Simulation summary

At the DFT (LDA) level, an uncharged 180° domain wall in an SnS-type monolayer of Sn2SSe (Sn and S above, Sn and Se below) (started on a row with a lower metal, two walls per 6 cells) (remark: not checked against measurements; the wall may be at a saddle, and functionals differ widely) shows a wall line energy γDW (negative values indicate a preference for stripes) of 7.63 meV/Å and a maximum polar displacement between domain walls normalized to the single-domain value of 0.53.